When wurtzite AlN alloyed with Be and Ge at 12.5% and 12.5% of the cation sites, respectively (stress-free, one quasi-random Al36Be6Ge6N48 cell) is calculated with r²SCAN+rVV10, the mean internal parameter u is 0.3807.